Within PBEsol, RbAlBr3Cl3 (P1) is found to have an atomic volume of 35.5 A^3/atom.